Computed values

heavily doped InSb (F-43m) with 1.56% substitution of In by Cd ([Cd] = 2.3×10²⁰ cm⁻³), periodic array of neutral dopants, at the undoped r2SCAN+rVV10 lattice, no spin-orbit coupling; r2SCAN meta-GGA (remark: the same calculation in HSE06 missed its lab check); blue shift of the absorption edge 0.251 eV; hole optical effective mass 0.370 m₀; bare plasma energy 0.917 eV
germanium (space group Fd-3m) substitutionally doped with vanadium to 6.8×10²⁰ atoms/cm³ (1.56 atomic percent), periodic array of neutral dopants, at the undoped r2SCAN lattice, no spin-orbit coupling, conduction band edge taken at L; r2SCAN meta-GGA (remark: the same calculation in HSE06 missed its lab check); optical bandgap increase of the undoped host with as many holes in a homogeneous neutralizing background 0.634 eV; optical effective mass for the same hole doping modelled by a uniform neutralising background instead of dopants 0.288 m₀; unscreened plasma energy of the pristine host with as many holes and a uniform compensating background charge 1.81 eV
In2O3 (Ia-3) with Ce on 6.25% of the In sites (1.9×10²¹ cm⁻³), periodic array of neutral dopants, site beside 6 O, at the undoped r2SCAN lattice, site symmetry 2, no spin-orbit coupling; LAK on r2SCAN geometries (remark: the same calculation in HSE06 missed its lab check; another form is close in energy, and other methods may prefer it; dopant states pin the Fermi level, so the carrier count is an estimate); optical band gap widening of the undoped host with the same number of electrons in the rigid-band model 0.936 eV; optical effective mass for the same electron doping modeled by a rigid Fermi-level shift in the undoped host 0.353 m₀; unscreened plasma energy E_p for an equal density of conduction electrons in the frozen band structure of the undoped crystal 1.54 eV
cubic In2O3 (space group Ia-3) in which Zr replaces 1.56% of the In atoms (4.8×10²⁰ cm⁻³), periodic array of neutral dopants, site beside 6 O, at the undoped r2SCAN lattice, site symmetry 2, no spin-orbit coupling; LAK on r2SCAN geometries (remark: the same calculation in HSE06 missed its lab check; another form is close in energy, and other methods may prefer it); optical band gap widening of the undoped host with the same number of electrons in the rigid-band model 0.821 eV; optical effective mass for the same electron doping modeled by a rigid Fermi-level shift in the undoped host 0.335 m₀; unscreened plasma energy E_p for an equal density of conduction electrons in the frozen band structure of the undoped crystal 1.40 eV
cubic ZnS (F-43m) with a 3.12% Cl fraction on the S sublattice (8.0×10²⁰ cm⁻³), periodic array of neutral dopants, at the undoped r2SCAN lattice, no spin-orbit coupling; TASK on r2SCAN geometries (remark: the same calculation in HSE06 missed its lab check); optical band gap widening of the undoped host with the same number of electrons in the rigid-band model 0.983 eV; optical effective mass for the same electron doping modeled by a rigid Fermi-level shift in the undoped host 0.488 m₀; unscreened plasma energy E_p for an equal density of conduction electrons in the frozen band structure of the undoped crystal 1.50 eV
heavily doped ZnTe (F-43m) with 1.56% substitution of Te by Cl ([Cl] = 2.8×10²⁰ cm⁻³), periodic array of neutral dopants, at the undoped r2SCAN+rVV10 lattice, no spin-orbit coupling; TASK on r2SCAN geometries (remark: the same calculation in HSE06 missed its lab check); optical band gap widening of the undoped host with the same number of electrons in the rigid-band model 0.432 eV; optical effective mass for the same electron doping modeled by a rigid Fermi-level shift in the undoped host 0.251 m₀; unscreened plasma energy E_p for an equal density of conduction electrons in the frozen band structure of the undoped crystal 1.24 eV
heavily doped ZnTe (F-43m) with 3.12% substitution of Te by Br ([Br] = 5.6×10²⁰ cm⁻³), periodic array of neutral dopants, at the undoped r2SCAN+rVV10 lattice, no spin-orbit coupling; TASK on r2SCAN geometries (remark: the same calculation in HSE06 missed its lab check; the sampled k-points may miss some valleys); optical bandgap increase of the undoped host with as many excess electrons in a homogeneous neutralizing background 0.506 eV; m*_opt (undoped host + jellium, same electron concentration) 0.269 m₀; unscreened plasma frequency of the undoped host with the same number of electrons in a jellium background 1.69 eV
MgZnO2 (Pmc21) with Ta on 6.25% of the Zn sites (1.3×10²¹ cm⁻³), ordered alloy, periodic array of neutral dopants, at the undoped r2SCAN lattice, site symmetry m, no spin-orbit coupling; TASK on r2SCAN geometries (remark: the same calculation in HSE06 missed its lab check; another form is close in energy, and other methods may prefer it; dopant states pin the Fermi level, so the carrier count is an estimate); optical band gap widening of the undoped host with the same number of electrons in the rigid-band model 0.608 eV; optical effective mass for the same electron doping modeled by a rigid Fermi-level shift in the undoped host 0.445 m₀; unscreened plasma energy E_p for an equal density of conduction electrons in the frozen band structure of the undoped crystal 1.28 eV